DFT results

Ti2FeIr [Fm-3m, #225], nickel substituting for iron, 1 of 8 replaced
functional: GGA-PBEsol
substitution energy E_sub: 0.17 eV

YScPt2 [P21/m, #11], palladium substituting for platinum (10-fold site), 1 of 16 replaced
functional: HSE06
substitution energy E_sub: 0.65 eV

ordered In0.6Ga0.4P0.8As0.2 [Cm, #8], lead substituting for gallium (site 2 of 2), 1 of 6 replaced
functional: PET-OMAD-S+D3(BJ) (machine-learned potential)
substitution energy E_sub: 1.71 eV

ordered Ge0.75Si0.25 [R3m, #160], phosphorus substituting for germanium (site 1 of 6), 1 of 24 replaced
functional: SevenNet-0 (machine-learned potential)
substitution energy E_sub: 0.02 eV

Ba3Mg4Zn4 [I-42m, #121], lanthanum substituting for barium, 1 of 9 replaced
functional: mBEEF
remark: doubtful: it includes the strain energy of another functional's geometry
substitution energy E_sub: -0.06 eV

W3MoS6Se2 [Imm2], Te substituting for Se, 1 in 4
functional: rMS-RPBEl
remark: doubtful: it includes the strain energy of another functional's geometry
substitution energy E_sub: 0.69 eV

L12 VRh3, cobalt substituting for vanadium, 1 of 8 replaced
functional: vdW-DF-cx
remark: doubtful: it includes the strain energy of another functional's geometry
substitution energy E_sub: 1.94 eV

Ti2GaC MAX phase [P63/mmc], Bi substituting for Ti, 1 in 16
functional: HSE06
substitution energy E_sub: 5.77 eV

orthorhombic perovskite ScAlO3, iron substituting for aluminum, 1 of 8 replaced
functional: r2SCAN+rVV10
remark: doubtful: it includes the strain energy of another functional's geometry
substitution energy E_sub: 4.76 eV

PdIn6 [P4/mmm], Sn substituting for In (site 1 of 3), 1 in 24
functional: PET-OMAD-S (machine-learned potential)
remark: doubtful: it relaxed to a cell whose proportions differ from the given one's by over 8%
substitution energy E_sub: 0.11 eV

Mg15Co [P-6m2, #187], lithium substituting for magnesium (site 5 of 5), 1 of 45 replaced
functional: r2SCAN+rVV10
remark: doubtful: it includes the strain energy of another functional's geometry
substitution energy E_sub: -0.50 eV

In5GaSb6 [P1, #1], lead substituting for indium (site 2 of 3), 1 of 15 replaced
functional: GGA-PBEsol
remark: doubtful
substitution energy E_sub: 0.84 eV